Simulation summary

Formula	Symmetry	Functional	Electron band mass [m_e]
CsRbLi4Cl6	C2/m, No. 12	PBEsol	0.43